GGA-PBEsol gives wurtzite Ga0.75Sc0.25N alloyed with In at 12.5% of the cation sites (zero external stress, single Ga30Sc12In6N48 SQS cell, concerted ferroelectric switching via layered hexagonal geometry) (remark: the same calculation in r2SCAN+rVV10 missed its lab check; real films switch at far lower fields) an intrinsic coercive field from the maximum slope of the switching path, forward of 21.4 MV/cm and a homogeneous-switching coercive field from the path's steepest slope, backward of 21.7 MV/cm. DFT-LDA predicts that Pca2₁ ZrO2 with Y on 6.25% and Ta on 6.25% of the cation sites (ε = 0% (biaxial), (001) film, Zr28Y2Ta2O64 SQS supercell, uniform P reversal, spacer and polar layers trading places) (remark: the same calculation in r2SCAN+rVV10 missed its lab check; real films switch at far lower fields) has an intrinsic coercive field from the maximum slope of the switching path, forward of 9.2 MV/cm and a homogeneous-switching coercive field from the path's steepest slope, backward of 9.8 MV/cm. DFT-LDA predicts that the polar Pca2₁ phase of ZrO2 with 6.25 cat.% Si ((001)-oriented film at -3% epitaxial strain, biaxial, one Zr30Si2O64 special quasirandom structure, uniform switching through the t-phase) (remark: the same calculation in r2SCAN+rVV10 missed its lab check; the tetragonal structure is distorted; real films switch at far lower fields) has an intrinsic coercive field from the maximum slope of the switching path, forward of 22.0 MV/cm and a homogeneous-switching coercive field from the path's steepest slope, backward of 25.2 MV/cm. r2SCAN+rVV10 predicts that polar orthorhombic (Pca21) ZrO2 with Gd on 6.25% of the cation sites and compensating vacancies on 1.56% of the O sites ((111) film at -2% biaxial strain, one quasi-random Zr30Gd2O63 cell, uniform polarization reversal with the polar and spacer layers swapping roles) (remark: this method missed its lab check; the polar phase is strongly distorted; real films switch at far lower fields) has an intrinsic coercive field from the maximum slope of the switching path, forward of 5.0 MV/cm and a homogeneous-switching coercive field from the path's steepest slope, backward of 4.0 MV/cm. DFT-LDA predicts that Hf0.5Zr0.5O2:Y (Pca2₁, 6.25% cation-site substitution, 1.56% of O sites vacant for charge balance) ((111)-oriented film at +2% epitaxial strain, biaxial, one Hf15Zr15Y2O63 special quasirandom structure, uniform switching through the t-phase) (remark: the same calculation in r2SCAN+rVV10 missed its lab check; real films switch at far lower fields) has an intrinsic coercive field from the maximum slope of the switching path, forward of 7.7 MV/cm and a homogeneous-switching coercive field from the path's steepest slope, backward of 7.0 MV/cm. GGA-PBEsol predicts that Ce-doped Pca21 HfO2, 12.5% of cation sites, with (010)-layered dopants occupying adjacent cation planes in sequence (polarization flipped uniformly in a stress-free Hf28Ce4O64 cell, polar layers and nonpolar spacers trading roles) (remark: the same calculation in r2SCAN+rVV10 missed its lab check; another path to the same state is lower; real films switch at far lower fields) has an intrinsic coercive field from the maximum slope of the switching path, forward of 13.7 MV/cm and a homogeneous-switching coercive field from the path's steepest slope, backward of 13.7 MV/cm. DFT-LDA predicts that polar orthorhombic (Pca21) ZrO2 with La on 6.25% of the cation sites and compensating vacancies on 1.56% of the O sites, with the dopants filling adjacent cation planes in turn, normal to the polar phase's b axis (polarization flipped uniformly in a stress-free Zr30La2O63 cell, polar layers and nonpolar spacers trading roles) (remark: the same calculation in r2SCAN+rVV10 missed its lab check; real films switch at far lower fields) has an intrinsic coercive field from the maximum slope of the switching path, forward of 8.9 MV/cm and a homogeneous-switching coercive field from the path's steepest slope, backward of 6.9 MV/cm. r²SCAN predicts that HfO2:Al (Pca2₁, 6.25% cation-site substitution, 1.56% of O sites vacant for charge balance) (0% biaxially strained (111) film, disorder represented by a single Hf30Al2O63 SQS, concerted polarization flip via Pbcm as the oxygens pass between cations from one side of their plane to the other) (remark: the same calculation in r2SCAN+rVV10 missed its lab check; real films switch at far lower fields) has an intrinsic coercive field from the maximum slope of the switching path, forward of 19.7 MV/cm and a homogeneous-switching coercive field from the path's steepest slope, backward of 17.7 MV/cm.